{"compound": "Mn₂Fe₃", "space_group": "No. 12", "method": "GGA-PBEsol", "electronic DOS in a window of about ±0.2 eV centered on the Fermi energy [states/eV per atom]": 1.261, "spin polarization ratio near the Fermi energy [%]": 50.32, "maximum site-projected spin moment [Bohr magnetons]": 2.066}
{"compound": "PdNiGe2", "space_group": "Pmm2", "system": "(110) surface, 9.7 Å film", "method": "LDA", "remark": "doubtful", "electronic DOS in a window of about ±0.2 eV centered on the Fermi energy [states/eV per atom]": 0.319}
{"compound": "HfVO₄(010) slab", "space_group": "No. 65", "system": "d_slab = 9.9 Å", "method": "GGA-PBEsol", "electronic DOS in a window of about ±0.2 eV centered on the Fermi energy [states/eV per atom]": 0.381, "spin polarization ratio near the Fermi energy [%]": 100, "maximum site-projected spin moment [Bohr magnetons]": 1.025}
{"compound": "Co₂ZrSi₂", "space_group": "No. 139", "method": "GGA-PBE", "electronic DOS in a window of about ±0.2 eV centered on the Fermi energy [states/eV per atom]": 0.508}